Simulation summary

formula  space group  method  band center of the strongest IR absorption [1/cm]  maximum IR mode intensity [km/mol]  total infrared intensity [km/mol]  highest LO frequency of the IR-active modes [1/cm]
MnSnGeO6  P42nm, tetragonal  r²SCAN+U and HSE06  486  2939  9299  795
lanthanum indium iridium oxide (LaInIrO6)  P-31c, trigonal  r²SCAN and HSE06  466  3836  11224  705
K4BaSi3O9  Ama2, orthorhombic  r²SCAN  1019  1268  9702  1082
La4MnOSe6  P63mc, hexagonal  r²SCAN and HSE06  339  1415  5908  369
manganese chromium oxide (Mn3Cr3O8)  C2/m, monoclinic  r²SCAN+U and HSE06  465  1913  9062  710
LiEuPS4  I41/acd, tetragonal  r²SCAN and HSE06  435  587  2024  587
Ba4CeMn3O12  R-3m  r²SCAN+U and HSE06  553  6603  22215  746
K3Cu3As2  R-3m  r²SCAN  249  251  689  298
strontium lead oxide (Sr2PbO4)  Pbam, orthorhombic  r²SCAN  254  1464  4218  557
barium phosphide (Ba3P14)  P21/c, monoclinic  r²SCAN  96  221  1633  465
monoclinic FeC2O4·2H2O  -  r²SCAN+U+rVV10 and HSE06  3414  3775  11525  3522
barium dysprosium palladium oxide (BaDy2PdO5)  P4/mbm, tetragonal  r²SCAN  605  1397  6862  711
ramsdellite MnO2  -  r²SCAN+U and HSE06  498  983  3565  823
Ba2Ca2As2O  I4/mmm, tetragonal  r²SCAN+rVV10 and r²SCAN  335  1361  3675  375
yttrium silver tungsten oxide (YAgW2O8)  C2/m, monoclinic  r²SCAN  575  2000  10748  961
neodymium copper oxide (Nd2CuO4)  Cmce, orthorhombic  r²SCAN and HSE06  244  1609  5428  736
BeP2N4  R-3  r²SCAN  862  1788  9908  1244
V2Si4O11  P-1  r²SCAN+U and HSE06  1074  2219  14699  1282
PbC12N4H10Cl2  P-1, triclinic  r²SCAN+rVV10 and r²SCAN  1629  507  2804  3191
Na2MnP5O15  P21/m, monoclinic  r²SCAN+U and HSE06  986  3267  16737  1342
Ba5SeS4  Immm, orthorhombic  r²SCAN+rVV10 and r²SCAN  153  850  3351  251
kullerudite (NiSe2)  -  r²SCAN and PBEsol+U  200  29.0  76.0  207
Sr2Cu(PO4)2  C2/m, monoclinic  r²SCAN and HSE06  937  2163  7258  1170
La3FeO6  Cmc21  r²SCAN+U and HSE06  281  941  8458  644